Simulation summary

PBEsol predicts that a neutral missing Si atom (VSi) (site 3 of 3) in AlCa2Ni3Si4 in P-4m2, No. 115 (periodic cell with 30 atoms) has an electronic DOS in a window of about ±0.4 eV centered on the Fermi energy of 0.476 states/eV per atom. PBEsol predicts that the (100) CeGe2Ir2 surface in P4/nmm, No. 129 (thickness t = 6.3 Å) (remark: doubtful: the cell's symmetry or starting geometry may have kept it from a lower structure) has a magnetic moment per atom of 0.13 μB/atom. PET-MAD-S 1.6 (machine-learned potential) predicts that F incorporated on the N sublattice (FN) (site 4 of 4) in Mo7N8Ru in P3m1, No. 156 (sublattice concentration 1/16) has a ΔE_sub of -0.15 eV. SevenNet-0 (machine-learned potential) gives Li incorporated on the Al sublattice (LiAl) (6-fold site) in Al3Cu2 in P-3m1, No. 164 (sublattice concentration 1/18) a ΔE_sub of -0.42 eV.